First-principles data

At the r2SCAN molecular dynamics level, one impact of a neutral 25 eV Ne atom on monolayer MoS2 (incident along the normal, aimed at a point 0.1 Å from the highest Mo atom, on a line that passes 1.77 Å from S at the top and 1.80 Å from S at the top, slab at 0 K) (remark: not checked against measurements; one trajectory, not a mean) shows an exit energy of the reflected Ne of 8.14 eV, a ratio of outgoing to incoming kinetic energy for scattered neon of 32.6 %, an angle between the outgoing direction of the reflected Ne and the surface normal of 2 ° and a scattering angle of reflected Ne relative to the incident direction of 178 °. At the r2SCAN molecular dynamics level, one impact of a neutral 25 eV Ne atom on Si(100)-(2×1), with one F on each dimer atom (incident along the normal, aimed at a point 0.1 Å from the highest Si atom, on a line that passes 0.59 Å from F 1.5 Å above the top and 0.10 Å from Si at the top, slab at 0 K) (remark: not checked against measurements; one trajectory, not a mean) shows an exit energy of the reflected Ne of 1.20 eV, a ratio of outgoing to incoming kinetic energy for scattered neon of 4.8 %, an angle between the outgoing direction of the reflected Ne and the surface normal of 30 ° and a scattering angle of reflected Ne relative to the incident direction of 150 °.